formula; case; theory; remark; core-level Ga 2p3/2 binding energy (from the vacuum level of the adsorbate-free surface, calibrated to one measured line) [eV]
amorphous InGaZnO4 with 6.9 OH per nm²; "Ga atom (in C2H6GaO; bonded to C and O, and to 2 O of the surface) of the adsorbed product of the step O-GaEt2* + H2O → O-GaEt(OH)* + C2H6 (earlier: GaEt3 binds at O-H and loses Et as C2H6), coverage 0.86 per nm²"; HSE06 ΔSCF on r²SCAN+rVV10 geometries; "its lab check passed, but had no case like this; one small patch, and a learned potential made the glass; the surface is metastable, as it has a lower form; its calibration, in a metal, may not carry over; the product may have lower forms"; 1122.43